Computed values

r²SCAN gives RbO₂I (Cmcm) a V/N of 21.8 A^3/atom.

HSE06 predicts that a (001) film of Ir₂Ni intermetallic (roughly 12 Å in thickness, a {110} face of the cubic parent, outermost iridium substituted with palladium) has a density of states within about 0.2 eV of the Fermi energy of 0.743 states/eV per atom.

PBEsol predicts that C49 TiSi2 (Cmcm) has a density of states within about 0.4 eV of the Fermi energy of 0.284 states/eV per atom.

As measured, CdSiP2 (I-42d) has a = 5.678, c = 10.423 Å (tetragonal). HSE06 predicts that CdSiP₂ chalcopyrite has an a-axis lattice constant of 5.696 angstrom and a c of 10.48 angstrom.

HSE06 predicts that Pb substituting for Pd (site 2 of 2) in TiAl3-type Pd3In (I4/mmm) (1 in 24) (remark: doubtful: it includes the strain energy of another functional's geometry) has a substitutional energy of 0.98 eV.

LDA gives TlHF₂ (I4/mcm) a direction-averaged hole mass mh (harmonic mean) of 1.172 mₑ.

PET-OMat-S (machine-learned potential) gives ordered CdGeP₀.₅As₀.₅Bi (C2) a V/N of 30.0 A^3/atom.

r²SCAN gives the (110) facet of niobium tungsten chromium carbide (Nb₂WCrC₂) (P4mm) (6.7 Å slab) a calculated band gap of 0.00 eV.

PET-OMAD-S (machine-learned potential) gives Ba₅RhAu₂ intermetallic (Pbam) a V/N of 35.1 A^3/atom.

SevenNet-l3i5 (machine-learned potential) gives the (100) facet of hafnium niobium nitride (HfNb₄N₅) (I4/m) (3.5 Å slab) a surface energy per unit area of 1.41 J/m2.

r²SCAN predicts that Rh-site Au (Au_Rh) in TiIr₆Rh intermetallic (Fm-3m) (substitution level 1/4) has a substitutional energy of 1.77 eV.

HSE06 gives the (101) facet of HfTa₄Nb₅ intermetallic (P4/mmm) (12.9 Å slab) (remark: doubtful: it includes the strain energy of another functional's geometry) a surface energy per unit area of 2.33 J/m2.

HSE06 gives C substituting for N (next to 2 Hf and 4 Sc) in Sc5Hf3N8 (R-3m) (1 in 16) a density of states within about 0.4 eV of the Fermi energy of 0.150 states/eV per atom.

r2SCAN+rVV10 predicts that neutral antisite Mg on the Au sublattice (Mg_Au) (next to 6 Au, 1 Ga and 7 Mg) in Mg₅Au₆Ga intermetallic (C2/m) (24 atoms/cell) (remark: doubtful) has a density of states within about 0.4 eV of the Fermi energy of 0.304 states/eV per atom.

r²SCAN gives a neutral Au vacancy (next to 6 Au, 2 Ca and 6 La) in CaLa5Au6 (C2/m) (24-atom cell) a density of states within about 0.4 eV of the Fermi energy of 0.828 states/eV per atom.

r2SCAN+D3(BJ) gives a sheet of scandium selenide (ScSe₂) (P-1) (3 ML) a cleaving energy of 0.41 J/m2.

r²SCAN predicts that a (10-10)-oriented AlSiO₃ surface (P-31m) (12.3 Å slab) has a surface energy per unit area of 1.56 J/m2.

OFR2 predicts that the (10-10) surface of Nb2V3Fe (P63/mmc) (12.9 Å film) (remark: doubtful: it includes the strain energy of another functional's geometry) has a surface energy per unit area of 2.89 J/m2.

HSE06 predicts that Ag-site Mg (Mg_Ag) in CdAg₂GeSe₂Te₂ (C2) (substitution level 1/8) has a calculated largest energy gap near the Fermi level of 0.574 eV and a calculated energy gap between occupied and unoccupied states of 0.000 eV.

WC gives a neutral vacancy on the Na sublattice (V_Na) in sodium iridium sulfide (NaIrS₂) (R-3m) (28-atom cell, chemical potentials of the pure elements) (remark: doubtful: it includes the strain energy of another functional's geometry) a formation energy of 1.77 eV.

r²SCAN predicts that a sheet of ordered HfSSe₀.₆Te₀.₄ (Cm) (2 ML) has a calculated direct band gap of 0.411 eV.

r²SCAN gives the (11-20) facet of Ni₂Au₃CuSn₆ intermetallic (P-31m) (3.6 Å slab) a density of states within about 0.2 eV of the Fermi energy of 0.621 states/eV per atom.

HSE06 predicts that neutral interstitial Se (Seᵢ) in palladium selenide (Pd₅Se₈) (I-4m2) (26 atoms/cell) has a density of states within about 0.4 eV of the Fermi energy of 0.298 states/eV per atom.

PBEsol predicts that the (010) facet of Fe₆PdNi₅ intermetallic (Cmmm) (5.3 Å slab) has a density of states within about 0.2 eV of the Fermi energy of 0.956 states/eV per atom, a spin polarization around the Fermi energy of -67.22 % and a maximum local spin moment of 2.977 μ_B.

vdW-DF3-opt1 gives tantalum niobium carbide (TaNbC) (Pmc2₁) a V/N of 13.8 A^3/atom.

MACE-MPA-0 (machine-learned potential) predicts that Ru-site Ag (Ag_Ru) in Ta₃Ru intermetallic (P4/mmm) (substitution level 1/8) has a substitutional energy of 2.36 eV.

AM05 predicts that neutral antisite Mo on the Hf sublattice (Mo_Hf) in barium hafnium molybdenum oxide (Ba₂HfMoO₆) (Fm-3m) (40 atoms/cell) has a density of states within about 0.4 eV of the Fermi energy of 0.437 states/eV per atom, a spin polarization around the Fermi energy of 5.78 %, a total spin moment ms of the cell of 0.634 μ_B and a maximum local spin moment of 0.217 μ_B.

HSE06 predicts that the (001) surface of stishovite (SiO2) (P42/mnm) (9.4 Å film) has an average nearest-neighbor distance of 1.708 angstrom, a geometric slab thickness excluding atomic radii of 8.219 angstrom and a minimum nearest-neighbour distance of 1.652 angstrom.

PBEsol predicts that CdPb₄STe₄ (R-3m) has an incompressibility of 50 GPa.

PBEsol predicts that gold indium antimonide (Au₄In₂Sb) (R-3m) has a formation energy per atom of -0.05 eV/atom.

HSE06 gives the (100) surface of BaCa2Au2 (I4/mmm) (4.8 Å film) a calculated band gap of 0.00 eV.

HSE06 gives the (10-10) facet of gallium aluminum arsenide (GaAl₂As₃) (P6₃mc) (6.9 Å slab) a surface energy per unit area of 0.66 J/m2.